Computed values

We ran RPBE on an isolated Co adatom on 1 ML pseudomorphic Ni/Co(0001) (remark: the same calculation in r2SCAN+rVV10 missed its lab check on metal adatoms; the added element's arrangement is assumed) and found that its adatom binding energy relative to the free atom (negative = bound) is -2.965 eV.